| Crystal | Symmetry | Method | Largest lasting moment of a d shell in the paramagnet [μB] | Largest instantaneous moment of a d shell [μB] | Mass enhancement of the quasiparticles |
|---|---|---|---|---|---|
| As1 Pd5 Sc1 | P4/mmm, no. 123 | PBEsol+DMFT | 0.013 | 0.715 | 1.021 |